Simulation summary

Calculations on Y3GaS6 (Cmc21) (temperature: 900, carriers: electrons, doping: 19) with strained cells' stresses (r2SCAN+rVV10) yield a P-wave modulus (AMSET input) of 117 GPa.